Task: estimate the r2SCAN+rVV10 result for TiCl<sub>4</sub> on the bare cobalt (0001) surface (coverage 1.19 per nm², intact).
Answer: shortest bond from adsorbate Cl to surface Co 2.42 Å, shortest bond from adsorbate Ti to surface Co 2.13 Å and largest change in Ti-Cl bond length on adsorption 0.340 Å